{"formula": "oxygen vacancy with an added nitrogen atom near the interface of orthorhombic HfO2(100) deposited on amorphous SiO2", "case": "in o-HfO2, 0.3 Å away from interface 1", "xc": "r²SCAN", "remark": "one site in one model; shallow levels aren't counted; the defect moves or rebonds away from this site; includes a wider rearrangement of the stack; a more oxidized form may be more stable", "favoured charge state with the Fermi level at the valence band edge of orthorhombic HfO2 [e]": 5, "preferred charge state with E_F at the bottom of the conduction band of orthorhombic HfO2 [e]": -1}